First-principles data

[r2SCAN+rVV10] W monomer on Cu(111) with a quarter of the first-layer atoms replaced by Ni (remark: the added element's arrangement is assumed): distance to the nearest Cu atom (at the easiest hop's saddle) = 2.45 Å, height above the clean surface's outermost atom (at the easiest hop's saddle) = 1.91 Å, Bader charge (at the easiest hop's saddle) = 0.31 e, magnitude of its Hirshfeld spin moment (at the easiest hop's saddle) = 3.67 μB